Compound; Space group; System; Theory; Remark; Mean density of states in a window of roughly ±0.4 eV centred on E_F [states/eV per atom]
NbO4W; No. 187; -; PBE+D3(BJ); doubtful; 0.330
BaO3Re; No. 221; fluorine substituting for oxygen, 1 in 24; PBEsol; -; 0.556
Al8Cu3Pt; No. 21; -; PBEsol; -; 0.366
AlCHfNb; No. 187; -; PBE; -; 0.324